When YAgO2 [P6_3/mmc] is calculated with HSEsol, the average volume per atom is 16.0 Å³ per atom.